Computed values

K8In11 [R-3c] was studied in DFT (r2SCAN), where its DOS(E_F) equals 0.43 per eV per atom.
In4GeS4 [Pa-3] was studied in r2SCAN shifted to the HSE06 gap, where its long-wavelength refractive index equals 2.69, its optical dielectric constant equals 7.24, its refractive index at a wavelength of 589 nm equals 3.09, its energy at which direct absorption first reaches 1 per micrometre equals 2.04 eV, its calculated E_onset − E_g equals 0.02 eV and its energy at which direct absorption first reaches 10 per micrometre equals 2.99 eV.
Within hybrid DFT (HSE06), Tl4PbCdO8 [R3m] is found to have a calculated smallest direct gap of 0.71 eV, a bandgap calculated with spin–orbit coupling (SOC) of 0.24 eV and a calculated direct band gap with SOC of 0.69 eV.
LaNiGa2 [R-3m] was studied in DFT (r2SCAN), where its DOS(E_F) equals 0.60 per eV per atom.
EuHf2N3 [P-3m1] was studied in DFT (r2SCAN), where its Eu atomic magnetic moment μ(Eu) equals 6.58 μB.
LiBSe3 [P-1] was studied in DFT (r2SCAN), where its formation energy per atom equals -0.50 eV/atom.
Within DFT (r2SCAN), Ti2Ni3Zn [P4/mmm] is found to have a magnetic moment of 0.00 μB/atom.
NiRu2Ir3 [P2_1/m] was studied in DFT (r2SCAN), where its absorption cross section per unit volume of a small sphere in water from 400 to 700 nm equals 6.6 μm²/μm³ and its absorption cross section per unit volume of a small sphere in water from 700 to 1350 nm equals 1.6 μm²/μm³.
Within DFT (r2SCAN), Rb6Si10O23 [Amm2] is found to have a G of 30.7 GPa, a Young's modulus of 73.3 GPa, a Poisson's coefficient ν of 0.20, a theoretical density of 3.14 g/cc, a bulk modulus under hydrostatic loading of 39.8 GPa and an A^U of 0.45.
HfSnGe2O7 [C2] was studied in DFT (r2SCAN), where its calculated band gap equals 3.30 eV.
Within r2SCAN shifted to the HSE06 gap, zirconium phosphate sulfate [Pc] is found to have a long-wavelength refractive index of 1.66, an optical dielectric constant of 2.75, a refractive index at a wavelength of 589 nm of 1.68, a birefringence in the long-wavelength limit of 0.004, a Δn(589 nm) of 0.005 and an Abbe number (ν_d) of 46.
SrZn2InGa [Imm2] was studied in DFT (r2SCAN), where its cell volume per atom equals 21.9 Å³ per atom.